Calculated properties

Within r²SCAN+rVV10, the etch step (*O)2SiF2 + HF(g) + H2O(g) → (*O)SiF3 + *OH + H2O(g) (HF breaking the Si-O back bond, with H2O as the proton's relay; once the site has reacted with 2 HF) on bare α-quartz SiO<sub>2</sub>(0001) closed by siloxane bridges (simulation cell of 1.44 nm²) is found to have a zero-point energy correction to the barrier relative to the adsorbed reactant of 0.04 eV, a ZPE(TS) − ZPE(separated reactants) of 0.21 eV, a zero-point vibrational energy (ZPVE) correction to the coadsorption energy of the two unreacted molecules of 0.16 eV and a ZPE(separated products) − ZPE(separated reactants) of 0.09 eV.
The reaction Si2H5* + H* → SiH2* + SiH4(g) (elimination from an adsorbed fragment; the group's SiH3 leaves with the other site's H, and its Si atom bonds to that site) at neighbouring atoms of two dimers in one row (Ge-Si2H5 and Ge-H) on 2×1-reconstructed Ge(001), otherwise H-terminated (A = 2.56 nm² per surface cell) was studied in r²SCAN+rVV10, where its ΔZPE‡ equals -0.08 eV and its ZPE contribution to the reaction energy, taken to the separated products equals -0.04 eV.